Simulation summary

DFT (r2SCAN) predicts that Pt12AgSb3 (P4/mmm, No. 123) has a field gradient Vzz (Ag) of 3.61 ×10²¹ V/m² and a field gradient's asymmetry (Ag) of 0.00.
DFT (r2SCAN) predicts that YFeCo3B (P6/mmm, No. 191) has a field gradient Vzz (B) of -0.29 ×10²¹ V/m², a field gradient's asymmetry (B) of 0.00, a quadrupole coupling size (B) of 0.283 MHz and a highest NQR line (B) of 0.142 MHz.
DFT (r2SCAN) predicts that ScNi3Al2 (P6/mmm, No. 191) has a field gradient Vzz (Sc) of 1.37 ×10²¹ V/m², a field gradient's asymmetry (Sc) of 0.00, a quadrupole coupling size (Sc) of 7.27 MHz, a highest NQR line (Sc) of 1.56 MHz, a field gradient Vzz (Ni) of 1.82 ×10²¹ V/m² and a field gradient's asymmetry (Ni) of 0.66.
r2SCAN+rVV10 gives Cs2CeSnS4 (P2/m, No. 10) a field gradient Vzz (Sn) of 1.30 ×10²¹ V/m² and a field gradient's asymmetry (Sn) of 0.70.